Compound; Space group; Functional; Result
gallium orthotantalate (GaTaO4); Cmmm; r²SCAN; K0 219 GPa
Gd3CI3; P21/m; r²SCAN+rVV10; "distance to the convex hull 0.0 meV per atom; cohesive energy per atom 4.77 eV/atom; ρ_calc 7.16 g/cm^3; formation energy E_f calculated with spin–orbit coupling (SOC) -1.198 eV/atom"
monoclinic tantalum trisulphide; P21/m; r²SCAN+rVV10; "elastic stiffness constant C11 61.3 GPa; elastic stiffness constant C12 21.2 GPa; elastic stiffness constant C13 22.1 GPa; elastic stiffness constant C22 212 GPa; elastic stiffness constant C23 23.9 GPa; elastic stiffness constant C33 81.8 GPa"
BaGeIrO6; P312; HSE; calculated Eg (direct) 1.72 eV